formula & space group & theory & mean distance from the Bi site to its 4 nearest neighbours [Å] \\
\hline
ordered Mg$_2$In$_{0.5}$Ga$_{0.5}$BiN$_4$ & Pm & r2SCAN & 2.128 \\
Bi1 Li3 S1 Se3 & Cm & HSE06 & 2.558 \\
Bi3 Cd3 Ga1 In2 S3 & Cm & r2SCAN & 2.806 \\